With M08-HX, we obtain for Zn5NiO6 (C2/m) a magnetization M of 0.17 μB per atom. Calculations on Ti3Co2PtGe3 (No. 155) with r2SCAN yield a magnetization M of 0.27 μB per atom. With PBEsol+SOC, we obtain for GdScO3 (Pnma) (+3% uniaxial strain along [100]) a magnetization M of 1.39 μB per atom. Calculations on Co2TiAl (P4/mmm) with LAK (remark: doubtful) yield a magnetization M of 0.25 μB per atom. As measured, Co2TiAl (L2_1, Fm-3m) has a saturation moment per atom of 0.175 μB. Calculations on InGeCrF6 (P3) (-1.5% uniaxial strain along [11-20]) with LDA yield a magnetization M of 0.33 μB per atom. Calculations on ZrFe4Au (No. 216) (-1.5% biaxial strain in the (001) plane, other dimensions held) with HISS yield a magnetization M of 1.74 μB per atom. Calculations on FePd2Cu (P4/mmm) (-1.5% uniaxial strain along [001]) with HSE06 (remark: doubtful: the cells may be in different spin or electronic states, so their differences needn't come from the stated change) yield a magnetization M of 0.98 μB per atom. With HSE06, we obtain for BaIrAsO6 (No. 149) a magnetization M of 0.22 μB per atom. Calculations on Ca2Co2O5 (Ima2) with v2-sregTM (remark: not the ground state) yield a magnetization M of 0.67 μB per atom. With PBEsol, we obtain for Co2NiAl (P4/mmm) (-3% uniaxial strain along [110]) a magnetization M of 0.69 μB per atom. With PBEsol, we obtain for NaMnSb (P4/nmm) (-0.5% uniaxial strain along [100]) a magnetization M of 0.00 μB per atom. With PBEsol, we obtain for CuAl2-type Fe2B a magnetization M of 1.09 μB per atom. As measured, Fe2B (I4/mcm) has a saturation moment per atom of 1.27 μB (CuAl2 type). With rMGGAC, we obtain for Co3N (P6322) (+1.5% uniaxial strain along [0001]) a magnetization M of 0.97 μB per atom. With LDA, we obtain for CrAuSe4 (P2/m) a magnetization M of 0.00 μB per atom. Calculations on Cu2NiPt (No. 123) (on the lattice of Cu2NiCo) with LDA yield a magnetization M of 0.00 μB per atom. Calculations on BaMn2Bi2 (No. 139) with BEEF-vdW yield a magnetization M of 0.00 μB per atom. Calculations on Zr2Ta2CoIrSi4 (No. 21) with PBEsol+SOC yield a magnetization M of 0.12 μB per atom. Calculations on D03-ordered Fe3Al with WC yield a magnetization M of 1.51 μB per atom. As measured, Fe3Al (Fm-3m) has a saturation moment per atom of 1.3 μB. With LDA, we obtain for Rb2VF4 (I4/mmm) (+1% biaxial strain in the (001) plane, other dimensions held) a magnetization M of 0.00 μB per atom. With r2SCAN, we obtain for Cr2IrAu5 (No. 139) a magnetization M of 1.02 μB per atom. With PBEsol, we obtain for MgCrCl6 (No. 148) a magnetization M of 0.25 μB per atom. With MS-PBEl, we obtain for FrRuCl2F4 (No. 2) (remark: not the ground state) a magnetization M of 0.38 μB per atom. With WC, we obtain for CeCuOS (No. 129) a magnetization M of 0.24 μB per atom. With PBEsol+SOC, we obtain for CaVO2 (No. 166) (remark: not the ground state) a magnetization M of 0.69 μB per atom. Calculations on PbCrF6 (No. 148) with HSE06 yield a magnetization M of 0.25 μB per atom. Calculations on Ni4Cu3 (No. 146) (on the lattice of Pt4Cu3) with vdW-DF-cx yield a magnetization M of 0.25 μB per atom. Calculations on CrFe2Pd2 (No. 139) with PBEsol+SOC (remark: doubtful: the result may owe much to the strain of another method's geometry) yield a magnetization M of 0.62 μB per atom. Calculations on EuAgSeF (No. 129) with LDA+U yield a magnetization M of 1.75 μB per atom. With HSE06, we obtain for Y4Co4InGa (No. 12) (remark: doubtful: it relaxed to a cell whose proportions differ from the given one's by over 8%) a magnetization M of 0.57 μB per atom. With HSE06, we obtain for FrOsF6 (R-3m) (+2% biaxial strain in the (10-10) plane) a magnetization M of 0.38 μB per atom. With PBEsol+SOC, we obtain for epsilon-Fe3N a magnetization M of 1.53 μB per atom. Experimentally, it has a saturation moment per atom of 1.5 μB (ε). Calculations on Ti6In2ON (No. 225) with WC (remark: doubtful: the smearing may have much effect on the result) yield a magnetization M of 0.00 μB per atom.